First-principles data

Q: What does linear response in r2SCAN give for trigonal Ca3Rh5In in #164 (spin-orbit: if heavy)?
A: The electron-phonon coupling constant λ is 0.34.

Q: What does linear response in r2SCAN give for tetragonal Zr2NbSe in #129 (spin-orbit: if heavy)?
A: The electron-phonon coupling constant λ is 0.77.

Task: estimate the linear response in r2SCAN result for orthorhombic PdBe2 in #62.
Answer: electron-phonon coupling constant λ 0.39

Q: What does linear response in r2SCAN give for orthorhombic Ru3AlB2 in #25 (spin-orbit: if heavy)?
A: The electron-phonon coupling constant λ is 0.25.

Task: estimate the linear response in r2SCAN result for Ru5Si3 in Pbam (spin-orbit: if heavy).
Answer: electron-phonon coupling constant λ 0.71

Task: estimate the linear response in r2SCAN result for trigonal ScAsS in #156 (spin-orbit: if heavy).
Answer: electron-phonon coupling constant λ 0.45

Task: estimate the linear response in r2SCAN result for trigonal Ti8N7 in #164.
Answer: electron-phonon coupling constant λ 0.56

Q: What does linear response in r2SCAN give for orthorhombic VSi2 in #22 (spin-orbit: if heavy)?
A: The electron-phonon coupling constant λ is 0.27.

Q: What does linear response in r2SCAN give for tetragonal Mo3Tc2Si3 in #87 (spin-orbit: if heavy)?
A: The electron-phonon coupling constant λ is 1.17.

Task: estimate the linear response in r2SCAN result for trigonal Ti4N3Cl2 in #164 (spin-orbit: if heavy).
Answer: electron-phonon coupling constant λ 0.61

Task: estimate the linear response in r2SCAN result for hexagonal Mg2Zn3Ga in #194.
Answer: electron-phonon coupling constant λ 0.39

Task: estimate the linear response in PBEsol result for cubic La6MgIn in #225.
Answer: electron-phonon coupling constant λ 1.27